{"compound": "Ag7Zr6F31 (silver zirconium fluoride)", "space_group": "#148", "method": "r²SCAN", "electrons per atom (filled shells, Ag 4d)": 10, "band centre from the valence band top (filled shells, Ag 4d) [eV]": -0.54, "electrons per atom (filled shells, Zr 4d)": 1.4, "band centre from the valence band top (filled shells, Zr 4d) [eV]": -5.76, "electrons per atom (filled shells, F 2p)": 5.6, "band centre from the valence band top (filled shells, F 2p) [eV]": -4.38}